PbSe3 [P21/m, no. 11]
functional: r2SCAN+rVV10
second-order elastic constant C44: 20.0 GPa
second-order elastic constant C55: 4.2 GPa
second-order elastic constant C66: 9.0 GPa
second-order elastic constant C15: -4.0 GPa
second-order elastic constant C25: 0.9 GPa
second-order elastic constant C35: -1.3 GPa

Ti2WMoC3 [Cm]
functional: DFT (r2SCAN)
shortest W–C distance: 2.09 Å
shortest Mo–C distance: 2.10 Å
shortest Ti–C distance: 2.10 Å

Rb2LiCrCl6 [P-3m1, no. 164]
functional: r2SCAN+U+rVV10
conduction-band effective mass: 4.20 m_e

ordered Ba0.5Sr0.5F2 [R-3m, no. 166]
functional: DFT (r2SCAN)
E_hull: 17 meV atom⁻¹
cohesive energy of the solid: 5.42 eV per atom
volumetric mass density: 4.63 g/cm^3